| Formula | Space group | System | Functional | Outward displacement of the outermost Sc atoms relative to the slab centre [Å] | Outward displacement of the outermost O atoms relative to the slab centre [Å] |
|---|---|---|---|---|---|
| (101)-oriented Ba3Sc2O6 surface | I4/mmm | outermost layer ScO, subsurface O | r2SCAN | -0.16 | 0.05 |